Calculated properties

When MoH2Cp2 adsorbed on Mo(110) precovered with 1.1 (Cp) per nm² (lateral cell area: 1.75 nm²) is calculated with optB88-vdW//rev-vdW-DF2 (remark: the same calculation in rev-vdW-DF2 missed its lab check on clean surfaces; an adsorbate's ring lies on the surface, and has nearly left its metal; it may split as it lands; an adsorbed state may be short-lived), the change in adsorption energy from the clean surface (positive if weaker) is 0.29 eV.

When adsorbed Ru(CO)5 on Ru(0001) with preadsorbed O at 5.0 atoms/nm² (lateral cell area: 1.59 nm²) is calculated with optB88-vdW//rev-vdW-DF2 (remark: the same calculation in rev-vdW-DF2 missed its lab check on clean surfaces; a ligand is bound by another atom than usual; an adsorbed state may be short-lived; it may split as it lands), the change in adsorption energy from the clean surface (positive if weaker) is 0.92 eV.